Simulation summary

Calculations on Zn3Fe3(AsO4)4 (P21/c) with r²SCAN+U yield a net magnetization of 0.00 μ_B/atom.